Simulation summary

## Sr2GeSe2S2 (Ama2), (010) facet, top layer S, then 2 Se, Ge, Sr, S and 2 Sr, from the bulk band edges
DFT-HSE06 results
ionization potential: 8.43 eV

## NiPd2 (I4/mmm), (001) facet, top layer Pd, then Ni
DFT-r2SCAN results
outer atoms move out from slab middle (Pd): -0.02 Å

## YIrO5 (C2/c), (100) facet, top layer O, then O and YIrO
DFT-r2SCAN results
surface energy: 0.48 J/m2

## BaS3 (P-421m), Br on S's site, site 4e at 0.18 0.68 0.48
r²SCAN+rVV10 with HSE06 band edges results
zero phonon line (electron capture at charge 0): 1.18 eV
relaxation energy (electron capture at charge 0): 0.49 eV
mean phonon energy (electron capture at charge 0): 29 meV
lower bound on the Huang Rhys factor (electron capture at charge 0): 17.1
classical barrier to nonradiative capture (electron capture at charge 0): 0.25 eV
emission peak if radiative (electron capture at charge 0): 0.69 eV